First-principles data

[HSE06 hybrid DFT] Sm6Ge3Se14 (P3) (remark: 4f levels left out): computed band gap = 1.7 eV
[r2SCAN meta-GGA] cubic perovskite NaMoO3: computed band gap = 0.0 eV
[HSE06 hybrid DFT] Lu2WO6 (P2_12_12_1): computed band gap = 5.0 eV
[r2SCAN meta-GGA] bcc elemental iron (Im-3m): computed band gap = 0.0 eV; vs measured: band gap = 0 eV (a metal, no gap)